{"compound": "Rb2SiAs2", "space_group": "#72", "system": "300 K", "method": "r2SCAN+rVV10", "50% quantile of the κ_L-weighted phonon frequency distribution for a 100 nm grain size [cm⁻¹]": 40, "90% quantile of the κ_L-weighted phonon frequency distribution for a 100 nm grain size [cm⁻¹]": 176}
{"compound": "Ca2MgP2", "space_group": "Cmc21", "system": "at 600 K", "method": "r2SCAN", "50% quantile of the κ_L-weighted phonon frequency distribution for a 100 nm grain size [cm⁻¹]": 74, "90% quantile of the κ_L-weighted phonon frequency distribution for a 100 nm grain size [cm⁻¹]": 215}
{"compound": "La3ONSe2", "space_group": "#12", "system": "300 K", "method": "r2SCAN", "50% quantile of the κ_L-weighted phonon frequency distribution for a 100 nm grain size [cm⁻¹]": 64, "90% quantile of the κ_L-weighted phonon frequency distribution for a 100 nm grain size [cm⁻¹]": 162}
{"compound": "ordered CuAlSe1.5S0.5", "space_group": "#5", "system": "300 K", "method": "r2SCAN", "50% quantile of the κ_L-weighted phonon frequency distribution for a 100 nm grain size [cm⁻¹]": 46, "90% quantile of the κ_L-weighted phonon frequency distribution for a 100 nm grain size [cm⁻¹]": 113}
{"compound": "In3O3N", "space_group": "#166", "system": "300 K", "method": "r2SCAN", "50% quantile of the κ_L-weighted phonon frequency distribution for a 100 nm grain size [cm⁻¹]": 76, "90% quantile of the κ_L-weighted phonon frequency distribution for a 100 nm grain size [cm⁻¹]": 180}
{"compound": "DyZnPO", "space_group": "#166", "system": "600 K", "method": "r2SCAN", "50% quantile of the κ_L-weighted phonon frequency distribution for a 100 nm grain size [cm⁻¹]": 72, "90% quantile of the κ_L-weighted phonon frequency distribution for a 100 nm grain size [cm⁻¹]": 140}
{"compound": "Al2CTe", "space_group": "#122", "system": "600 K", "method": "r2SCAN", "50% quantile of the κ_L-weighted phonon frequency distribution for a 100 nm grain size [cm⁻¹]": 80, "90% quantile of the κ_L-weighted phonon frequency distribution for a 100 nm grain size [cm⁻¹]": 276}
{"compound": "MgFeSiO4", "space_group": "Pnma", "system": "at 600 K", "method": "r2SCAN+U", "50% quantile of the κ_L-weighted phonon frequency distribution for a 100 nm grain size [cm⁻¹]": 106, "90% quantile of the κ_L-weighted phonon frequency distribution for a 100 nm grain size [cm⁻¹]": 339}
{"compound": "ScHBrCl", "space_group": "#186", "system": "600 K", "method": "r2SCAN+rVV10", "50% quantile of the κ_L-weighted phonon frequency distribution for a 100 nm grain size [cm⁻¹]": 78, "90% quantile of the κ_L-weighted phonon frequency distribution for a 100 nm grain size [cm⁻¹]": 163}
{"compound": "Ba2RhTaO6", "space_group": "#194", "system": "600 K", "method": "r2SCAN", "50% quantile of the κ_L-weighted phonon frequency distribution for a 100 nm grain size [cm⁻¹]": 65, "90% quantile of the κ_L-weighted phonon frequency distribution for a 100 nm grain size [cm⁻¹]": 301}
{"compound": "SrCa2S3", "space_group": "#71", "system": "300 K", "method": "r2SCAN", "50% quantile of the κ_L-weighted phonon frequency distribution for a 100 nm grain size [cm⁻¹]": 106, "90% quantile of the κ_L-weighted phonon frequency distribution for a 100 nm grain size [cm⁻¹]": 190}
{"compound": "CaMgGe2O6", "space_group": "C2/c", "system": "at 300 K", "method": "r2SCAN", "50% quantile of the κ_L-weighted phonon frequency distribution for a 100 nm grain size [cm⁻¹]": 93, "90% quantile of the κ_L-weighted phonon frequency distribution for a 100 nm grain size [cm⁻¹]": 261}
{"compound": "Pb2TeO5", "space_group": "C2/c", "system": "at 300 K", "method": "r2SCAN", "50% quantile of the κ_L-weighted phonon frequency distribution for a 100 nm grain size [cm⁻¹]": 73, "90% quantile of the κ_L-weighted phonon frequency distribution for a 100 nm grain size [cm⁻¹]": 436}
{"compound": "LuScO3", "space_group": "#185", "system": "600 K", "method": "r2SCAN", "50% quantile of the κ_L-weighted phonon frequency distribution for a 100 nm grain size [cm⁻¹]": 75, "90% quantile of the κ_L-weighted phonon frequency distribution for a 100 nm grain size [cm⁻¹]": 246}
{"compound": "Mg2ScNbO6", "space_group": "#146", "system": "600 K", "method": "r2SCAN", "50% quantile of the κ_L-weighted phonon frequency distribution for a 100 nm grain size [cm⁻¹]": 102, "90% quantile of the κ_L-weighted phonon frequency distribution for a 100 nm grain size [cm⁻¹]": 263}
{"compound": "Sr3Al2P4", "space_group": "#58", "system": "600 K", "method": "r2SCAN+rVV10", "50% quantile of the κ_L-weighted phonon frequency distribution for a 100 nm grain size [cm⁻¹]": 66, "90% quantile of the κ_L-weighted phonon frequency distribution for a 100 nm grain size [cm⁻¹]": 218}